Simulation summary

An O atom (bonded to 1 In and 2 Ga; to 2 In and 2 Ga without the defect; 3.65 Å from the defect) at interstitial H (charge -1; as a hydroxyl; nearest metals Ga at 2.6 Å, Zn at 2.6 Å, Ga at 2.7 Å, Zn at 2.7 Å and In at 3.0 Å) in amorphous phase of InGaZnO$_{4}$ (270 K/ps quench) was studied in HSE06 on r2SCAN geometries (remark: such values missed their lab check; a learned potential made the glass; it may ionize in a larger cell; metals trap two of the electrons, and in HSE06 such forms are almost never as stable as charge +1; includes a lasting rearrangement of the glass), where its quadrupole coupling C_Q of ¹⁷O equals 5.86 MHz.